{"formula": "o-HfO2", "sg": "Pca21", "case": "magnesium–carbon defect pair (Mg_Hf–C_O), charge +2, at a 3-fold site of O, C1 symmetry", "xc": "DFT-r2SCAN", "mean C–O distance (defect C to 2 O neighbours) [Å]": 1.310, "net integrated spin magnetization [μ_B]": 0}
{"formula": "ordered Hf0.5Zr0.5O2", "sg": "Pc", "case": "yttrium–carbon defect pair (Y_Zr–C_O), polar orthorhombic phase, Hf and Zr in alternate (001) planes, charge +1, at a 3-fold site of O, C1 symmetry", "xc": "HSE06 at r2SCAN's lattice", "mean C–O distance (defect C to 2 O neighbours) [Å]": 1.477}